Calculated properties

Crystal  Space group  System  Theory  Result
Hf7B10N2  P-6m2, hexagonal  -  r2SCAN meta-GGA  shear modulus 227 GPa; Young's modulus of elasticity 528 GPa
Na4Ag4GaAl7O16  P3m1, trigonal  beryllium replacing aluminum  r2SCAN, against HSE06's band edges  energy separation between the deepest defect level and the nearest band edge 0.67 eV; acceptor transition level relative to the valence band maximum 0.67 eV
HfRuTe4  Pnma  (101) surface  r2SCAN+rVV10  surface energy per unit area 0.7 J/m^2
AgGaSiS4  I-4  -  r2SCAN meta-GGA  shear modulus 22 GPa; Young's modulus of elasticity 57 GPa
lithium silver calcium fluoride (LiAg24Ca7F48)  P1, triclinic  -  r2SCAN meta-GGA  theoretical density 5.45 g/cm³; decomposition energy (negative if stable) 48 meV atom⁻¹; cohesive energy (E_coh) 3.63 eV per atom
Cu3Mg2SbO6  P6322, hexagonal  without spin polarization  r2SCAN meta-GGA  theoretical density 5.35 g/cm³; cohesive energy (E_coh) 4.58 eV per atom
yttrium iron silicide (YFe2Si3)  P-3m1, trigonal  -  r2SCAN meta-GGA  shear modulus 84 GPa; Young's modulus of elasticity 208 GPa
(11-26)-oriented lithium metaarsenate surface  R3c, rhombohedral  -  r2SCAN meta-GGA  surface energy per unit area 0.7 J/m^2
K5As4  P21/c  -  DFT (PBEsol)  magnetization M 0.0 μB per atom
scandium vanadium carbide (Sc6V13C18)  R-3, rhombohedral  -  r2SCAN meta-GGA  enthalpy of formation -0.6 eV per atom
yttrium cobalt boride (YCo4B4)  P42/n, tetragonal  -  r2SCAN meta-GGA  shear modulus 124 GPa; Young's modulus of elasticity 314 GPa
BaCu4O4  P4/nbm  -  r2SCAN meta-GGA  volume per atom 15 Å^3/atom